DFT results

Pbcn CaNb2O6(100) on F-43m BeTe(110) | r2SCAN+rVV10 with HSE06 band edges | valence-band edge of CaNb2O6 above that of BeTe: -0.48 eV | conduction-band edge of CaNb2O6 above that of BeTe: 2.42 eV
SrF2(110) (Fm-3m) grown on InP(110) (F-43m) | r2SCAN+rVV10 with HSE06 band edges | valence-band edge of SrF2 above that of InP: -5.02 eV | conduction-band edge of SrF2 above that of InP: 2.67 eV; vs experimental value: the interface of SrF2 with InP: valence band offset = 6.4 eV (in size, (001) face, photoemission), conduction band offset = 3.46 eV (in size, (001) face, photoemission)